Calculations on Ge on Si's site in 4H-SiC in P63mc (4H polytype, hexagonal (h) Si site, neutral) with PBEsol (partly with r2SCAN force constants) + T-matrix (remark: not checked against measurements) yield a resonant phonon-scattering frequency of 6.0 THz.